When the gas-phase reaction TiEtCl3 → TiCl3 + Et is calculated with ωB97M-V//PBE0-D3(BJ) (remark: unsure, as CCSD(T) disagrees), the bond dissociation energy at 298 K (as an enthalpy) is 194.1 kJ mol⁻¹, the free energy change ΔG for the reaction at 298 K, 1 bar is 141 kJ mol⁻¹, the free energy change ΔG for the reaction at 500 K, 1 bar is 105 kJ mol⁻¹ and the free energy change ΔG for the reaction at 700 K, 1 bar is 70 kJ mol⁻¹.
When the gas-phase reaction SiCl3(OiPr) → SiCl2(OiPr) + Cl is calculated with r2SCAN-D4//PBE0-D3(BJ), the bond dissociation energy at 298 K (as an enthalpy) is 456.4 kJ mol⁻¹.
We ran ωB97M-V//PBE0-D3(BJ) on the gas-phase reaction Os(CO)4 → Os(CO)3 + CO (remark: this method missed its lab check) and found that its bond dissociation energy at 298 K (as an enthalpy) is 188.5 kJ mol⁻¹, its free energy change ΔG for the reaction at 298 K, 1 bar is 140 kJ mol⁻¹, its free energy change ΔG for the reaction at 500 K, 1 bar is 105 kJ mol⁻¹ and its free energy change ΔG for the reaction at 700 K, 1 bar is 72 kJ mol⁻¹.
We ran r2SCAN-D4//PBE0-D3(BJ) on the gas-phase reaction TiCl(NMe2)3 → Ti(NMe2)3 + Cl and found that its bond dissociation energy at 298 K (as an enthalpy) is 496.4 kJ mol⁻¹.
When the gas-phase reaction Ca(EtCp)2 → Ca(EtCp) + EtCp is calculated with ωB97M-V//PBE0-D3(BJ) (remark: not checked against measurements), the bond dissociation energy at 298 K (as an enthalpy) is 393.7 kJ mol⁻¹, the free energy change ΔG for the reaction at 298 K, 1 bar is 336 kJ mol⁻¹, the free energy change ΔG for the reaction at 500 K, 1 bar is 294 kJ mol⁻¹ and the free energy change ΔG for the reaction at 700 K, 1 bar is 251 kJ mol⁻¹.
When the gas-phase reaction CoI(CO)4 → CoI(CO)3 + CO is calculated with ωB97M-V//PBE0-D3(BJ) (remark: this method missed its lab check; unsure, as CCSD(T) disagrees; a ground state's spin is unsure), the bond dissociation energy at 298 K (as an enthalpy) is 15.6 kJ mol⁻¹, the free energy change ΔG for the reaction at 298 K, 1 bar is -38 kJ mol⁻¹, the free energy change ΔG for the reaction at 500 K, 1 bar is -75 kJ mol⁻¹ and the free energy change ΔG for the reaction at 700 K, 1 bar is -111 kJ mol⁻¹.
When the gas-phase reaction PH2(iBu) → PH2 + iBu is calculated with ωB97M-V//PBE0-D3(BJ), the bond dissociation energy at 298 K (as an enthalpy) is 296.6 kJ mol⁻¹, the free energy change ΔG for the reaction at 298 K, 1 bar is 245 kJ mol⁻¹, the free energy change ΔG for the reaction at 500 K, 1 bar is 208 kJ mol⁻¹ and the free energy change ΔG for the reaction at 700 K, 1 bar is 172 kJ mol⁻¹.
When the gas-phase reaction Co(Me-amd)3 → Co(Me-amd)2 + Me-amd (Me-amd: N,N'-dimethylacetamidinato) is calculated with PBE0-D3(BJ) (remark: not checked against measurements; the functionals disagree widely; a ground state's spin is unsure), the bond dissociation energy at 298 K (as an enthalpy) is 157.3 kJ mol⁻¹ and the entropy of reaction, ΔS_rxn (T = 298 K, P = 1 bar) is 224 J/(mol K).
When the gas-phase reaction MgCp2(PH3) → MgCp2 + PH3 is calculated with PBE0-D3(BJ) (remark: not checked against measurements; a ligand is only loosely held), the bond dissociation energy at 298 K (as an enthalpy) is 6.6 kJ mol⁻¹ and the entropy of reaction, ΔS_rxn (T = 298 K, P = 1 bar) is 83 J/(mol K).
We ran ωB97M-V//PBE0-D3(BJ) on the gas-phase reaction SbHCl2 → SbCl2 + H and found that its bond dissociation energy at 298 K (as an enthalpy) is 255.2 kJ mol⁻¹, its free energy change ΔG for the reaction at 298 K, 1 bar is 222 kJ mol⁻¹, its free energy change ΔG for the reaction at 500 K, 1 bar is 199 kJ mol⁻¹ and its free energy change ΔG for the reaction at 700 K, 1 bar is 176 kJ mol⁻¹.
When the gas-phase reaction SiI(NMe2)3 → Si(NMe2)3 + I is calculated with r2SCAN-D4//PBE0-D3(BJ), the bond dissociation energy at 298 K (as an enthalpy) is 326.9 kJ mol⁻¹.
When the gas-phase reaction Zr(NCO)(OMe)3 → Zr(OMe)3 + NCO is calculated with ωB97M-V//PBE0-D3(BJ) (remark: not checked against measurements), the bond dissociation energy at 298 K (as an enthalpy) is 505.4 kJ mol⁻¹, the free energy change ΔG for the reaction at 298 K, 1 bar is 452 kJ mol⁻¹, the free energy change ΔG for the reaction at 500 K, 1 bar is 413 kJ mol⁻¹ and the free energy change ΔG for the reaction at 700 K, 1 bar is 374 kJ mol⁻¹.
When the gas-phase reaction Si(OMe)3(Me-amd) → Si(OMe)3 + Me-amd (Me-amd: N,N'-dimethylacetamidinato) is calculated with CCSD(T)//PBE0-D3(BJ) (remark: not checked against measurements; the program warned about an electronic state), the bond dissociation energy at 298 K (as an enthalpy) is 452.2 kJ mol⁻¹.
When the gas-phase reaction Bi(iPr)3 → Bi(iPr)2 + iPr is calculated with r2SCAN-D4//PBE0-D3(BJ) (remark: not checked against measurements), the bond dissociation energy at 298 K (as an enthalpy) is 160.8 kJ mol⁻¹.
When the gas-phase reaction Sb(OEt)3 → Sb(OEt)2 + OEt is calculated with PBE0-D3(BJ) (remark: not checked against measurements), the bond dissociation energy at 298 K (as an enthalpy) is 300.1 kJ mol⁻¹ and the entropy of reaction, ΔS_rxn (T = 298 K, P = 1 bar) is 190 J/(mol K).
We ran ωB97M-V//PBE0-D3(BJ) on the gas-phase reaction Ti(NMe2)4(OH2) → Ti(NMe2)4 + H2O (remark: not checked against measurements; a ligand is only loosely held) and found that its bond dissociation energy at 298 K (as an enthalpy) is 20.0 kJ mol⁻¹, its free energy change ΔG for the reaction at 298 K, 1 bar is -17 kJ mol⁻¹, its free energy change ΔG for the reaction at 500 K, 1 bar is -43 kJ mol⁻¹ and its free energy change ΔG for the reaction at 700 K, 1 bar is -68 kJ mol⁻¹.
We ran ωB97M-V//PBE0-D3(BJ) on the gas-phase reaction Se(SiH3)2 → Se(SiH3) + SiH3 and found that its bond dissociation energy at 298 K (as an enthalpy) is 317.7 kJ mol⁻¹, its free energy change ΔG for the reaction at 298 K, 1 bar is 273 kJ mol⁻¹, its free energy change ΔG for the reaction at 500 K, 1 bar is 241 kJ mol⁻¹ and its free energy change ΔG for the reaction at 700 K, 1 bar is 209 kJ mol⁻¹.
When the gas-phase reaction FeCpI(CO)2 → FeCpI(CO) + CO is calculated with ωB97M(2)//PBE0-D3(BJ) (remark: this method missed its lab check; far from the other functionals; a ground state's spin is unsure), the bond dissociation energy at 298 K (as an enthalpy) is 253.1 kJ mol⁻¹.
When the gas-phase reaction MgCpMe → MgCp + Me is calculated with r2SCAN-D4//PBE0-D3(BJ) (remark: not checked against measurements), the bond dissociation energy at 298 K (as an enthalpy) is 246.2 kJ mol⁻¹.
When the gas-phase reaction Sc(mmp)3 → Sc(mmp)2 + mmp (mmp: 1-methoxy-2-methyl-2-propoxo) is calculated with ωB97M(2)//PBE0-D3(BJ) (remark: not checked against measurements), the bond dissociation energy at 298 K (as an enthalpy) is 556.4 kJ mol⁻¹.
We ran PBE0-D3(BJ) on the gas-phase reaction AlH2(OH) → AlH(OH) + H (remark: not checked against measurements) and found that its bond dissociation energy at 298 K (as an enthalpy) is 332.4 kJ mol⁻¹ and its entropy of reaction, ΔS_rxn (T = 298 K, P = 1 bar) is 114 J/(mol K).
When the gas-phase reaction AlH2(OEt) → AlH(OEt) + H is calculated with ωB97M(2)//PBE0-D3(BJ) (remark: not checked against measurements), the bond dissociation energy at 298 K (as an enthalpy) is 355.6 kJ mol⁻¹.
We ran r2SCAN-D4//PBE0-D3(BJ) on the gas-phase reaction ZnMe(NHEt) → ZnMe + NHEt (remark: not checked against measurements) and found that its bond dissociation energy at 298 K (as an enthalpy) is 301.1 kJ mol⁻¹.
When the gas-phase reaction CrCl3 → CrCl2 + Cl is calculated with r2SCAN-D4//PBE0-D3(BJ), the bond dissociation energy at 298 K (as an enthalpy) is 319.5 kJ mol⁻¹.
We ran ωB97M-V//PBE0-D3(BJ) on the gas-phase reaction Rh(C5Me5)(chd) → Rh(chd) + C5Me5 (chd: 1,3-cyclohexadiene) (remark: not checked against measurements; unsure, as CCSD(T) disagrees; a structure keeps a stray imaginary mode) and found that its bond dissociation energy at 298 K (as an enthalpy) is 427.3 kJ mol⁻¹, its free energy change ΔG for the reaction at 298 K, 1 bar is 357 kJ mol⁻¹, its free energy change ΔG for the reaction at 500 K, 1 bar is 310 kJ mol⁻¹ and its free energy change ΔG for the reaction at 700 K, 1 bar is 264 kJ mol⁻¹.
We ran ωB97M(2)//PBE0-D3(BJ) on the gas-phase reaction InCl2(Me-amd) → InCl2 + Me-amd (Me-amd: N,N'-dimethylacetamidinato) (remark: not checked against measurements) and found that its bond dissociation energy at 298 K (as an enthalpy) is 353.4 kJ mol⁻¹.
When the gas-phase reaction GaMe2(NH2) → GaMe2 + NH2 is calculated with r2SCAN-D4//PBE0-D3(BJ) (remark: not checked against measurements), the bond dissociation energy at 298 K (as an enthalpy) is 371.2 kJ mol⁻¹.
When the gas-phase reaction Hf(tBu)(NMe2)3 → Hf(NMe2)3 + tBu is calculated with PBE0-D3(BJ) (remark: not checked against measurements), the bond dissociation energy at 298 K (as an enthalpy) is 263.7 kJ mol⁻¹ and the entropy of reaction, ΔS_rxn (T = 298 K, P = 1 bar) is 207 J/(mol K).
When the gas-phase reaction ReCp(CO)2(PH3) → ReCp(CO)2 + PH3 is calculated with r2SCAN-D4//PBE0-D3(BJ) (remark: not checked against measurements), the bond dissociation energy at 298 K (as an enthalpy) is 236.7 kJ mol⁻¹.
We ran ωB97M-V//PBE0-D3(BJ) on the gas-phase reaction PI → P + I and found that its bond dissociation energy at 298 K (as an enthalpy) is 205.2 kJ mol⁻¹, its free energy change ΔG for the reaction at 298 K, 1 bar is 179 kJ mol⁻¹, its free energy change ΔG for the reaction at 500 K, 1 bar is 161 kJ mol⁻¹ and its free energy change ΔG for the reaction at 700 K, 1 bar is 142 kJ mol⁻¹.
When the gas-phase reaction HfCl4(OMe2) → HfCl4 + Me2O is calculated with ωB97M-V//PBE0-D3(BJ) (remark: not checked against measurements), the bond dissociation energy at 298 K (as an enthalpy) is 74.1 kJ mol⁻¹, the free energy change ΔG for the reaction at 298 K, 1 bar is 30 kJ mol⁻¹, the free energy change ΔG for the reaction at 500 K, 1 bar is -1 kJ mol⁻¹ and the free energy change ΔG for the reaction at 700 K, 1 bar is -32 kJ mol⁻¹.
We ran ωB97M-V//PBE0-D3(BJ) on the gas-phase reaction MgCp2(NH3) → MgCp2 + NH3 (remark: not checked against measurements) and found that its bond dissociation energy at 298 K (as an enthalpy) is 35.9 kJ mol⁻¹, its free energy change ΔG for the reaction at 298 K, 1 bar is 3 kJ mol⁻¹, its free energy change ΔG for the reaction at 500 K, 1 bar is -20 kJ mol⁻¹ and its free energy change ΔG for the reaction at 700 K, 1 bar is -44 kJ mol⁻¹.